| compound | case | theory | remark | result |
|---|---|---|---|---|
| freestanding (001)-oriented tetragonal ZrO2 (P42/nmc) thin film with a thickness of 3 cation layers | indexed on a 3.6 × 3.6 × 5.2 Å cell, bare | one-shot HSE06 on r2SCAN+rVV10 orbitals and geometries | not checked against measurements; the k-mesh can miss a band edge | EA (bulk band edge, mean of both faces) 2.81 eV |
| a free-standing (101) film of 8 cation layers cut from polar orthorhombic (Pca21) Hf0.5Zr0.5O2 | polar axis c, Hf and Zr in alternate planes, bare | r2SCAN+rVV10 | not checked against measurements; the k-mesh can miss a band edge | χ (bulk CBM, P⁺ surface) 1.10 eV; electron affinity (EA) based on the bulk conduction band edge, on the face with negative polarisation charge 3.22 eV |
| vacuum-separated HfO2 (110) slab containing 5 cation planes and constructed from the cubic structure (space group Fm-3m) | bare, held to its symmetry | HSE06 on r2SCAN+rVV10 geometries | not checked against measurements; keeps its phase only while its symmetry is held; the k-mesh can miss a band edge | EA (bulk band edge, mean of both faces) 0.89 eV |